trigonal W6Zn10Mg10ON24Te [No. 143] | DD-RSH-CAM with spin-orbit coupling | calculated excess of the least direct gap over the band gap by DD-RSH-CAM 0.31 eV
rock-salt calcium polonide | DD-RSH-CAM with spin-orbit coupling | calculated excess of the least direct gap over the band gap by DD-RSH-CAM 0.30 eV
monoclinic GeSiB5 [No. 8] | DD-RSH-CAM with spin-orbit coupling | calculated excess of the least direct gap over the band gap by DD-RSH-CAM 0.59 eV
trigonal cesium nitrite [No. 152] | DD-RSH-CAM with spin-orbit coupling | calculated excess of the least direct gap over the band gap by DD-RSH-CAM 0.15 eV
orthorhombic Al2BiLaO6 [No. 36] | DD-RSH-CAM with spin-orbit coupling | calculated excess of the least direct gap over the band gap by DD-RSH-CAM 0.06 eV
monoclinic KDyP2O7·2H2O [No. 14] | DD-RSH-CAM (remark: 4f levels left out) | calculated excess of the least direct gap over the band gap by DD-RSH-CAM 0.00 eV
MgSO4 [Cmcm] | DD-RSH-CAM | calculated excess of the least direct gap over the band gap by DD-RSH-CAM 0.10 eV
orthorhombic sodium metaaluminate [No. 62] | DD-RSH-CAM | calculated excess of the least direct gap over the band gap by DD-RSH-CAM 0.00 eV